Calculated properties

[r2SCAN+rVV10] polar orthorhombic (Pca21) HfO2 with Y on 6.25% of the cation sites and F on 3.12% of the anion sites, stress-free, one quasi-random Hf30Y2O62F2 cell: ECN of Y = 6.9, mean bond distance of Y to its bonded neighbours = 2.249 angstrom, ECN of Hf = 6.8, mean bond distance of Hf to its bonded neighbours = 2.132 angstrom, ECN of O = 3.4, mean bond distance of O to its bonded neighbours = 2.134 angstrom
[r2SCAN+rVV10] antipolar Pbca ZrO₂ co-doped with 6.25% Y and 3.12% Ti on the cation sublattice and charge-compensated by 1.56% vacancies on the O sublattice, stress-free, one quasi-random Zr29Y2TiO63 cell: ECN of Y = 6.8, mean bond distance of Y to its bonded neighbours = 2.272 angstrom, ECN of Zr = 6.7, mean bond distance of Zr to its bonded neighbours = 2.144 angstrom, ECN of Ti = 5.5, mean bond distance of Ti to its bonded neighbours = 1.966 angstrom
[r2SCAN+rVV10] Hf₀.₅Zr₀.₅O₂:Y (6.25 cat%) in the monoclinic P21/c phase with compensating V_O on 1.56% of sites, clamped to the polar phase's (111) plane at +1% biaxial strain, in its own lowest orientation, one quasi-random Hf15Zr15Y2O63 cell (remark: the monoclinic phase is strongly distorted): ECN of Y = 6.5, mean bond distance of Y to its bonded neighbours = 2.295 angstrom, ECN of Hf = 6.1, mean bond distance of Hf to its bonded neighbours = 2.116 angstrom, ECN of Zr = 6.1, mean bond distance of Zr to its bonded neighbours = 2.131 angstrom
[r2SCAN+rVV10] antipolar o-ZrO₂ (Pbca) with 18.8% Y cation substitution compensated by 4.69% vacancies on the O sublattice, stress-free, one quasi-random Zr26Y6O61 cell (remark: the antipolar phase is strongly distorted; a more distorted form of the stress-free antipolar phase is lower): ECN of Y = 6.8, mean bond distance of Y to its bonded neighbours = 2.297 angstrom, ECN of Zr = 6.6, mean bond distance of Zr to its bonded neighbours = 2.142 angstrom, ECN of O = 3.4, mean bond distance of O to its bonded neighbours = 2.163 angstrom
[r2SCAN+rVV10] polar orthorhombic (Pca21) HfO2 with Y on 3.12% of the cation sites and F on 1.56% of the anion sites, stress-free, one quasi-random Hf31YO63F cell: ECN of Y = 6.9, mean bond distance of Y to its bonded neighbours = 2.244 angstrom, ECN of Hf = 6.8, mean bond distance of Hf to its bonded neighbours = 2.132 angstrom, ECN of O = 3.4, mean bond distance of O to its bonded neighbours = 2.133 angstrom
[r2SCAN+rVV10] charge-compensated Y-doped tetragonal HfO₂ (P42/nmc) with Y on 12.5% of cation sites and vacancies on 3.12% of O sites, stress-free, one quasi-random Hf28Y4O62 cell (remark: the tetragonal cell is distorted, and is tetragonal only on average): ECN of Y = 7.8, mean bond distance of Y to its bonded neighbours = 2.332 angstrom, ECN of Hf = 6.7, mean bond distance of Hf to its bonded neighbours = 2.135 angstrom, ECN of O = 3.5, mean bond distance of O to its bonded neighbours = 2.154 angstrom
[r2SCAN+rVV10] antipolar orthorhombic (Pbca) ZrO2 with Y on 12.5% of the cation sites and compensating vacancies on 3.12% of the O sites, with the dopants filling adjacent cation planes in turn, normal to the polar phase's a axis, stress-free, Zr28Y4O62 cell: ECN of Y = 6.4, mean bond distance of Y to its bonded neighbours = 2.272 angstrom, ECN of Zr = 6.6, mean bond distance of Zr to its bonded neighbours = 2.143 angstrom, ECN of O = 3.4, mean bond distance of O to its bonded neighbours = 2.152 angstrom
[r2SCAN+rVV10] ZrO₂:(Y,Ta) in the polar Pca2₁ phase, on 6.25% and 6.25% of cation sites respectively, (001) film at 0% biaxial strain, one quasi-random Zr28Y2Ta2O64 cell: ECN of Y = 6.8, mean bond distance of Y to its bonded neighbours = 2.263 angstrom, ECN of Zr = 6.7, mean bond distance of Zr to its bonded neighbours = 2.146 angstrom, ECN of Ta = 6.6, mean bond distance of Ta to its bonded neighbours = 2.045 angstrom
[r2SCAN+rVV10] ZrO₂:Y (6.25 cat%) in the monoclinic P21/c phase with compensating V_O on 1.56% of sites, clamped to the polar phase's (001) plane at +2% biaxial strain, in its own lowest orientation, one quasi-random Zr30Y2O63 cell: ECN of Y = 6.8, mean bond distance of Y to its bonded neighbours = 2.270 angstrom, ECN of Zr = 6.6, mean bond distance of Zr to its bonded neighbours = 2.137 angstrom, ECN of O = 3.4, mean bond distance of O to its bonded neighbours = 2.145 angstrom
[r2SCAN+rVV10] (Y,Ce):HfO₂, tetragonal P42/nmc, 12.5% Y plus 6.25% Ce cation-site substitution with compensating vacancies on 3.12% of O sites, stress-free, one quasi-random Hf26Y4Ce2O62 cell (remark: the tetragonal cell is distorted, and is tetragonal only on average): ECN of Y = 7.3, mean bond distance of Y to its bonded neighbours = 2.308 angstrom, ECN of Hf = 6.6, mean bond distance of Hf to its bonded neighbours = 2.135 angstrom, ECN of Ce = 7.7, mean bond distance of Ce to its bonded neighbours = 2.319 angstrom
[r2SCAN+rVV10] HfO₂:(Y,Nb) in the polar Pca2₁ phase, on 3.12% and 3.12% of cation sites respectively, stress-free, one quasi-random Hf30YNbO64 cell: ECN of Y = 6.8, mean bond distance of Y to its bonded neighbours = 2.256 angstrom, ECN of Hf = 6.8, mean bond distance of Hf to its bonded neighbours = 2.131 angstrom, ECN of Nb = 6.5, mean bond distance of Nb to its bonded neighbours = 2.045 angstrom
[r2SCAN+rVV10] anatase TiO2 with 2 Y for Ti and 1 O vacancy in 8 formula units, lowest arrangement found, stress-free, space group P1 (remark: not checked against measurements; the anatase cell is probably only metastable; the anatase cell is partly reconstructed): ECoN(Y) = 6.4, maximum displacement d_max of Y from its ideal site = 1.03 angstrom, maximum displacement d_max of O from its ideal site = 1.55 angstrom
[r2SCAN+rVV10] (Al,Y):Hf₀.₅Zr₀.₅O₂, tetragonal P42/nmc, 3.12% Al plus 3.12% Y cation-site substitution with compensating vacancies on 1.56% of O sites, stress-free, one quasi-random Hf15Zr15AlYO63 cell (remark: the tetragonal cell is distorted, and is tetragonal only on average): ECN of Y = 7.8, mean bond distance of Y to its bonded neighbours = 2.320 angstrom, ECN of O = 3.2, mean bond distance of O to its bonded neighbours = 2.127 angstrom
[r2SCAN+rVV10] monoclinic (P21/c) Hf0.5Zr0.5O2 with Y on 3.12% of the cation sites, Gd on 3.12% of the cation sites and compensating vacancies on 1.56% of the O sites, stress-free, one quasi-random Hf15Zr15YGdO63 cell: ECN of Y = 6.8, mean bond distance of Y to its bonded neighbours = 2.271 angstrom, ECN of Hf = 6.6, mean bond distance of Hf to its bonded neighbours = 2.123 angstrom, ECN of Zr = 6.6, mean bond distance of Zr to its bonded neighbours = 2.138 angstrom
[r2SCAN+rVV10] monoclinic (P21/c) ZrO₂ where Y and Sc occupy 6.25% and 6.25% of the cation sites and compensating vacancies occupy 3.12% of the O sites, stress-free, one quasi-random Zr28Y2Sc2O62 cell: ECN of Y = 6.7, mean bond distance of Y to its bonded neighbours = 2.273 angstrom, ECN of Zr = 6.6, mean bond distance of Zr to its bonded neighbours = 2.137 angstrom, ECN of Sc = 5.8, mean bond distance of Sc to its bonded neighbours = 2.110 angstrom
[r2SCAN+rVV10] polar orthorhombic (Pca21) Hf₀.₅Zr₀.₅O₂ with Y on 12.5% of the cation sites and compensating vacancies on 3.12% of the O sites, (111) film at -2% biaxial strain, one quasi-random Hf14Zr14Y4O62 cell: ECN of Y = 6.9, mean bond distance of Y to its bonded neighbours = 2.279 angstrom, ECN of Hf = 6.5, mean bond distance of Hf to its bonded neighbours = 2.112 angstrom, ECN of Zr = 6.6, mean bond distance of Zr to its bonded neighbours = 2.134 angstrom